At the DFT-LDA level, Ga3AlP4 (Amm2) (remark: doubtful) shows an electron effective mass m* of 0.39 m₀.